Crystal  Method  Remark  Result
Pm-3m TmIn3(110) on I-42d AgInTe2(110)  r2SCAN+rVV10  -  shortest interatomic distance across the interface 2.73 angstrom; interface dipole -0.93 eV
Co2Si on a Ga2AsSb (001) substrate  r²SCAN  -  interface energy 1.49 J m⁻²
largely disordered Zn3Ta on amorphous ZrO2 with 4.5 O/nm² between them  r2SCAN with HSE06 band edges  a learned potential made the glass; doubtful  ΦBp 3.844 eV
P42/mnm NiF2(100) on Fm-3m CaF2(110)  r2SCAN+rVV10 with HSE06 band edges  -  valence band offset of NiF2 with respect to CaF2 1.04 eV; conduction band offset of NiF2 with respect to CaF2 -2.46 eV